compound; symmetry; system; method; remark; equilibrium activation enthalpy of vacancy-assisted diffusion, with its most stable site as the zero of energy [eV]
W; Pm-3n; dissolved Co; optB86b-vdW on r2SCAN geometries; the same calculation in r2SCAN missed its lab check on differences between solutes; 6.30